First-principles data

compound	system	functional	remark	vibrational frequency ν_min of C (lowest of 3 modes, fixed host) [cm-1]	median of the three carbon vibration frequencies in the frozen-host approximation [cm-1]	carbon vibrational wavenumber in the fixed host (highest of three modes) [cm-1]
additional C atom in a-Ti35Al15N50	in one cell, at the most stable site, with nearby atoms Ti 2.04, Al 2.07, Ti 2.13, Ti 2.14, Ti 2.24, Ti 2.25 Å away	r2SCAN	a most stable site has a host atom moved to another place, and a lower one may have been missed; a learned potential made the glass	457	536	659